We ran r2SCAN+U on BaMgMo3O8 in P63mc (temperature: 300) and found that its largest principal value of the r2SCAN+U BTE lattice thermal conductivity tensor at room temperature is 10.69 W/(m·K), its average lattice thermal conductivity of the isotopically pure crystal at room temperature (BTE, r2SCAN+U) is 8.53 W/(m·K), its Γ_4ph/Γ_total of heat-carrying phonons at room temperature (r2SCAN+U, BTE) is 4.0 %, its MFP above which phonons contribute half of κ_L at room temperature from the Boltzmann transport equation with r²SCAN+U is 41.8 nm, its r2SCAN+U phonon thermal conductivity in the a direction at room temperature from Boltzmann transport theory is 10.69 W/(m·K) and its b-axis lattice thermal conductivity κ_l at room temperature from Boltzmann transport theory at the r²SCAN+U level is 10.69 W/(m·K).
We ran r2SCAN+U on rhombohedral CrV(BO₃)₂ in R-3 (temperature: 300) (remark: without scattering by spins) and found that its largest principal value of the r2SCAN+U BTE lattice thermal conductivity tensor at room temperature is 41.58 W/(m·K), its average lattice thermal conductivity of the isotopically pure crystal at room temperature (BTE, r2SCAN+U) is 40.18 W/(m·K), its r2SCAN+U phonon thermal conductivity in the a direction at room temperature from Boltzmann transport theory is 41.58 W/(m·K), its b-axis lattice thermal conductivity κ_l at room temperature from Boltzmann transport theory at the r²SCAN+U level is 41.58 W/(m·K) and its κ_ph ∥ c (300 K, BTE, r2SCAN with Hubbard U) is 35.69 W/(m·K).
When monoclinic PbCu₂O₂ in C2/c (temperature: 300) is calculated with r2SCAN+U, the largest principal value of the r2SCAN+U BTE lattice thermal conductivity tensor at room temperature is 3.66 W/(m·K), the average lattice thermal conductivity of the isotopically pure crystal at room temperature (BTE, r2SCAN+U) is 3.02 W/(m·K), the Γ_4ph/Γ_total of heat-carrying phonons at room temperature (r2SCAN+U, BTE) is 20.1 %, the MFP above which phonons contribute half of κ_L at room temperature from the Boltzmann transport equation with r²SCAN+U is 19.8 nm, the r2SCAN+U phonon thermal conductivity in the a direction at room temperature from Boltzmann transport theory is 3.53 W/(m·K) and the b-axis lattice thermal conductivity κ_l at room temperature from Boltzmann transport theory at the r²SCAN+U level is 2.62 W/(m·K).
We ran r2SCAN+U on orthorhombic FeSbO₄ in Cmmm (temperature: 300) (remark: without scattering by spins) and found that its largest principal value of the r2SCAN+U BTE lattice thermal conductivity tensor at room temperature is 41.77 W/(m·K), its average lattice thermal conductivity of the isotopically pure crystal at room temperature (BTE, r2SCAN+U) is 29.42 W/(m·K), its r2SCAN+U phonon thermal conductivity in the a direction at room temperature from Boltzmann transport theory is 18.26 W/(m·K), its b-axis lattice thermal conductivity κ_l at room temperature from Boltzmann transport theory at the r²SCAN+U level is 27.59 W/(m·K) and its κ_ph ∥ c (300 K, BTE, r2SCAN with Hubbard U) is 41.77 W/(m·K).